MoSi2(110) surface step MoF5(a) → MoF4(a) + F(a) (tetragonal phase, Mo/Si-terminated)
functional: r2SCAN+rVV10//rev-vdW-DF2
remark: the same calculation in rev-vdW-DF2 missed its lab check; it probably has a faster way to split
activation energy (E_a) relative to the adsorbed reactant state: 0.39 eV
apparent activation barrier, referenced to the gas-phase reactant: -3.30 eV

dissociation of adsorbed SiH3CH3 into adsorbed CH3 and SiH3 on the Si-terminated (111) surface of C54 TiSi2 carrying 1.7 C6H6 per nm², 1.82 nm² cell
functional: rev-vdW-DF2
remark: this method missed its lab check on clean surfaces' barriers; an adsorbed state may be short-lived
activation energy (E_a) relative to the adsorbed reactant state: 0.82 eV

reaction SiH3CH3* → CH3* + SiH3* on Si-terminated PtSi(011) (axes b < a < c) precovered with 5.1 F per nm², 1.58 nm² cell
functional: RPBE//rev-vdW-DF2
remark: it may split as it lands; the reactant is unbound in this method, so this means little
activation energy (E_a) relative to the adsorbed reactant state: 2.46 eV

reaction Ru(PhEt)(chd)* → Ru(cyclo[CH2CHCHCHCHCH])(PhEt)* + H* on Ru(10-15) precovered with 5.9 NH per nm², 1.69 nm² cell, PhEt: ethylbenzene, chd: 1,3-cyclohexadiene
functional: optB88-vdW//rev-vdW-DF2
remark: the same calculation in rev-vdW-DF2 missed its lab check on clean surfaces' barriers; a bond is so stretched that an adsorbate may be little more than its pieces; the layer rearranges into a higher form than its reference, and a lower one may exist; an adsorbate's ring lies on the surface, and has nearly left its metal; it may split as it lands; the barrier may be far too high, as the path may not begin at the reactant's lowest pose; the search may have missed a lower arrangement of the layer; the barrier may be too low, as DFT didn't follow the whole path
activation energy (E_a) relative to the adsorbed reactant state: 0.75 eV

reaction Hf(MeCp)(NH2)* → Hf(MeCp)* + NH2* on Hf/N-terminated HfN(100)
functional: RPBE//rev-vdW-DF2
activation energy (E_a) relative to the adsorbed reactant state: 1.24 eV

Al(CH3)2Cl2* → Al(CH3)2Cl* + Cl* step on the (101) face of Al/Cu-terminated θ-CuAl2
functional: RPBE//rev-vdW-DF2
activation energy (E_a) relative to the adsorbed reactant state: 0.30 eV

the reaction CHCHO* → CHCO* + H* on Ir(100)
functional: rev-vdW-DF2
remark: this method missed its lab check; the saddle has no imaginary mode on a rigid slab; the saddle is mainly another motion than the bond's breaking
activation energy (E_a) relative to the adsorbed reactant state: 0.59 eV

elementary step cyclo[CH2CH2CH2CH2CH]_ads → cyclo[CH2CH2CH2CHCH]_ads + H_ads at the Al-terminated Ni2Al3(10-11) surface
functional: optB88-vdW//rev-vdW-DF2
remark: the same calculation in rev-vdW-DF2 missed its lab check
activation energy (E_a) relative to the adsorbed reactant state: 1.06 eV